Calculated properties

1. Y2In2Ga3AlN8 [Pm]: LAK (remark: doubtful: it includes the strain energy of another functional's geometry) mixing energy relative to In<sub>4</sub>Ga<sub>3</sub>AlN<sub>8</sub> and Y<sub>4</sub>Ga<sub>3</sub>AlN<sub>8</sub> in the Pm structure 20.99 meV per atom